DFT results

Formula, Symmetry, Theory, Remark, Result
trigonal HfPt₂Se₆, P3̄m1, PBE+D3(BJ), without LO-TO splitting, top zone-centre optical mode 230 cm⁻¹
B-tantalum pentoxide, -, PBE, -, average distance from the Ta site to its 6 nearest neighbors 2.018 angstrom